Calculated properties

Task: estimate the r²SCAN with hybrid band edges result for 4H-SiC covered by amorphous Si₀.₉B₀.₁O₁.₉₅ (remark: a learned potential made the glass; this method failed a lab check: barrier for electrons).
Answer: ΔEc (Si₀.₉B₀.₁O₁.₉₅ relative to 4H-SiC) 3.138 eV

Q: What does r²SCAN give for amorphous Si0.5Ti0.5O1.71N0.19 on 4H-SiC (remark: a learned potential made the glass)?
A: The gate insulator density ρ_ins is 2.626 g/cm3 and the insulator ε∞ is 3.249.